Simulation summary

We ran r2SCAN meta-GGA on Lu$_3$Pd$_4$ (R$\bar{3}$, rhombohedral) and found that its electronic DOS in a window of about ±0.4 eV centered on the Fermi energy is 0.439 states/eV per atom. We ran BEEF-vdW on Ti$_6$V$_6$Mn$_2$Cu (Fmmm, orthorhombic) and found that its electronic DOS in a window of about ±0.4 eV centered on the Fermi energy is 1.272 states/eV per atom. When Ru$_2$IrCo$_4$ (R3m, rhombohedral) is calculated with r2SCAN meta-GGA (remark: doubtful), the V/N is 12.5 Å³ per atom. When a slab model of the (010) surface of Ti$_3$Ir$_2$NiIn$_2$Al (~13 Å thick, indexed on the ordered crystal's axes, outermost In replaced by Pb) is calculated with DFT-LDA, the computed bandgap is 0.00 eV. When the (10-10) surface of Tl2MnGeCl6 (R-3) (8.3 Å film) is calculated with HSE06 hybrid DFT (remark: not the ground state; doubtful: the cells may differ in a second way, such as a distortion that only some of them made, so their differences needn't come from the stated change), the computed bandgap is 4.26 eV. We ran r2SCAN meta-GGA on a neutral As antisite on the In site (site 1 of 4) in In$_6$NP$_4$As (R3, rhombohedral) (supercell size: 24 atoms) and found that its computed HOMO-LUMO energy gap ΔE$_{HL}$ is 0.000 eV. When Pt2Al (Pnma) is calculated with HSE06 hybrid DFT, the electronic DOS in a window of about ±0.4 eV centered on the Fermi energy is 0.278 states/eV per atom, the shear modulus (VRH average) is 70.40 GPa, the E$_{Hill}$ is 191.2 GPa, the ν (Hill average) is 0.358, the speed of sound (longitudinal, polycrystalline) is 4.473 km s⁻¹ and the isotropic aggregate V$_S$ is 2.104 km s⁻¹. When the (010) facet of Cs$_2$PdTe$_2$ (Immm, orthorhombic) (film thickness 16.4 Å) is calculated with HSEsol+SOC (remark: doubtful: it includes the strain energy of another functional's geometry), the E$_{surf}$ is 0.32 J/m2. In experiments on undoped SnO2 (rutile, P42/mnm), the band gap is 3.5 eV. When Na substituting for Sn in rutile SnO2 (P42/mnm) (12.5% Na) is calculated with DD-r²SCANH (remark: doubtful), the computed largest gap near E$_F$ is 0.990 eV. We ran DFT (PBEsol) on a neutral Pt antisite on the Ge site (site 1 of 3) in ordered TiPtGe$_{0.75}$Si$_{0.25}$ (Cm, monoclinic) (36-atom supercell, referenced to the pure elements) (remark: doubtful) and found that its defect formation energy is 2.53 eV. We ran rVV10 on a two-dimensional structure of TiMoSe$_4$ (Cm, monoclinic) (1-layer-thick film) and found that its ΔH$_f$ is -0.62 eV per atom. We ran optB88-vdW on the (10$\bar{1}$0) facet of BaPt$_2$In (P6$_3$/mmc, hexagonal) (film thickness 12.0 Å) and found that its electronic DOS in a window of about ±0.2 eV centered on the Fermi energy is 0.580 states/eV per atom. We ran HSE06 hybrid DFT on Mg on the Cd site in perovskite CsCdF3 (1-in-7 replacement) and found that its computed largest gap near E$_F$ is 5.693 eV and its computed HOMO-LUMO energy gap ΔE$_{HL}$ is 5.693 eV. We ran HSE06 hybrid DFT on Ru-site Cu (next to 1 Hf and 7 Sc) in Sc$_2$HfRu$_3$ (P$\bar{3}$m1, trigonal) (sublattice concentration 1/18) and found that its electronic DOS in a window of about ±0.4 eV centered on the Fermi energy is 0.388 states/eV per atom. When Nb$_8$V$_2$Mo (C2/m, monoclinic) is calculated with DFT (PBEsol), the minimum optical phonon frequency ω$_{min}$ at the Γ point (imaginary modes negative) is 95.45 cm-1. When Sc$_2$CS (P6$_3$/mmc, hexagonal) is calculated with r2SCAN meta-GGA, the unit-cell edge length a is 3.448 Å and the c-axis length is 11.93 Å. When Ag-site Zn (site 1 of 2) in Ag$_3$PSe$_4$ (I$\bar{4}$2m, tetragonal) (sublattice concentration 1/12) is calculated with HSE06 hybrid DFT, the computed largest gap near E$_F$ is 0.550 eV and the computed HOMO-LUMO energy gap ΔE$_{HL}$ is 0.000 eV. We ran mBEEF on the (100) facet of ordered Hf$_{0.5}$Ti$_{0.5}$TaGe (I4mm, tetragonal) (film thickness 7.6 Å) and found that its work function is 4.17 eV. We ran r2SCAN meta-GGA on Cu-site Mn (site 2 of 2) in Y$_2$Cu$_2$Te (P$\bar{6}$m2, hexagonal) (x_Mn = 5.56%) (remark: doubtful) and found that its M$_{tot}$ per cell is 4.219 Bohr magnetons. When a neutral F interstitial in Ga3AlN3As (Cm) (32-atom cell, from the pure elements) is calculated with DFT (PBEsol), the defect formation energy is -2.28 eV. When a neutral P antisite on the In site (site 2 of 4) in ordered In$_{0.5}$Ga$_{0.5}$P$_{0.25}$As$_{0.75}$ (Pm, monoclinic) (32-atom supercell, referenced to the pure elements) is calculated with DFT (PBEsol) (remark: doubtful), the defect formation energy is 1.78 eV. We ran HSE06+D3 on NbVO$_5$ (P2$_1$/m, monoclinic) and found that its V/N is 12.3 Å³ per atom. When Nb-site Co in L12 NbRu$_3$ (sublattice concentration 1/8) is calculated with r2SCAN meta-GGA, the unit-cell edge length a is 3.857 Å, the avg. dopant–NN distance (12 neighbors) is 2.645 Å and the ΔV$_{atom}$/V$_{atom}$ is -1.131 %. We ran DFT (PBEsol) on La$_3$GaAl$_4$O$_{12}$ (Cm, monoclinic) and found that its K$_0$ is 117 GPa.